DFT-r2SCAN gives LiSc2NbO6 (R3) (+4.5% biaxial strain in the (0001) plane) a volume per atom of 12.3 Å³ per atom. DFT-PBEsol gives LiK₂Rb₂F₅ (C2/m) a volume per atom of 18.3 Å³ per atom. DFT-r2SCAN gives Ni₄Al (I4/m) a cell length a of 5.534 angstrom, a unit-cell edge length c of 3.547 angstrom, a crystal density of 8.004 g/cm3, an average nearest-neighbor distance ⟨d_NN⟩ of 2.442 angstrom and an avg. distance from Ni to its 12 NNs of 2.484 angstrom. DFT-r2SCAN predicts that Ti₄GaSiN₂ (P6̄m2) has an electronic DOS in a window of about ±0.2 eV centered on the Fermi energy of 0.464 states/eV per atom. DFT-r2SCAN gives K₂CdGeS₄ (I4̄) (in the unit cell of K₂CdGeSe₄) an average nearest-neighbor distance ⟨d_NN⟩ of 2.601 angstrom and a mean distance between the sulfur site and the 2 closest atoms of 2.437 angstrom. DFT-r2SCAN predicts that CsHSe (P2₁/m) has an electron band mass of 0.38 m_e. r2SCAN+rVV10 predicts that Ge₃S₂Se₃Te (P3m1) has a theoretical band gap E_g of 0.00 eV. GFN1-xTB (tight binding) predicts that B₂PN (P4̄m2) has an electron band mass of 0.63 m_e. TASK gives Rb₂LiRhBr₆ (P3̄m1) (uniaxially strained by +1% along [112̄0]) a theoretical band gap E_g of 1.90 eV. DFT-HSE06 predicts that Ti₃W (Pm3̄n) has an electronic DOS in a window of about ±0.2 eV centered on the Fermi energy of 1.674 states/eV per atom. DFT-r2SCAN gives ordered Cs₀.₄Li₀.₆I (C2/m) (at 8 GPa) a low-frequency dielectric constant of 6.5. DFT-r2SCAN gives Ga₄AlAsP₄ (R3m) (remark: without LO-TO splitting) an ω_max(Γ) of 454 1/cm.